{"formula": "monoclinic sodium gallium hydride NaGaH3", "sg": "P21/c", "xc": "r2SCAN meta-GGA", "shear elastic modulus [GPa]": 12, "Young's modulus (Y) [GPa]": 29}
{"formula": "triclinic Cu5AuGe5BO18", "sg": "P1", "xc": "r²SCANh", "computed band gap [eV]": 2.65}
{"formula": "monoclinic lanthanum yttrium oxide La4Y2O9", "sg": "C2/m", "xc": "DD-RSH-CAM", "computed fundamental gap at the DD-RSH-CAM level [eV]": 6.18}
{"formula": "monoclinic titanium niobium vanadium sulfide Ti10NbV17S48", "sg": "C2/m", "xc": "r2SCAN meta-GGA", "ΔH_f [eV atom⁻¹]": -1.31}
{"formula": "CoN", "sg": "F-43m", "xc": "r2SCAN meta-GGA", "magnetic moment [Bohr magnetons per atom]": 0.00}
{"formula": "K2AuTaO4", "sg": "P4/mmm", "xc": "r2SCAN meta-GGA", "shear elastic modulus [GPa]": 54, "Young's modulus (Y) [GPa]": 142}
{"formula": "rhombohedral MgCdTeSe", "sg": "R3m", "xc": "r²SCAN+rVV10", "ΔH_f [eV atom⁻¹]": -0.92}
{"formula": "monoclinic Mg3Zn15Ge2F40", "sg": "Pm", "xc": "HSE06 hybrid DFT", "computed band gap [eV]": 4.84}
{"formula": "Tl2BaCdBr2F4", "sg": "P4/nmm", "xc": "r²SCAN+rVV10", "ΔH_f [eV atom⁻¹]": -2.33}
{"formula": "orthorhombic La2CuAu3 intermetallic", "sg": "Imm2", "case": "neutral vacancy on the copper sublattice (V_Cu), Cu-rich", "xc": "r2SCAN meta-GGA", "defect formation energy [eV]": 0.42}
{"formula": "orthorhombic Co2GeAs5", "sg": "Imm2", "case": "no spin", "xc": "r2SCAN meta-GGA", "theoretical density [g/cc]": 6.75, "cohesive energy (E_coh) [eV atom⁻¹]": 3.62, "Fermi-level density of states [per eV per atom]": 0.215}
{"formula": "tetragonal barium ruthenium phosphide BaRu4P3", "sg": "P4/mmm", "xc": "a learned potential, on slabs that it relaxed and DFT didn't", "Wulff-averaged surface energy from slabs optimized by a machine learning interatomic potential without DFT relaxation [J m⁻²]": 1.56, "area fraction of the dominant facet family in the Wulff shape (MLIP-relaxed slabs, no DFT relaxation) [%]": 30, "equilibrium morphology flatness from MLFF-optimised slabs without DFT re-optimisation": 1.54, "equilibrium crystal shape (ECS) elongation from MLFF-relaxed slabs without DFT relaxation": 1, "ECS sphericity from MLFF-relaxed slabs without DFT relaxation": 0.93}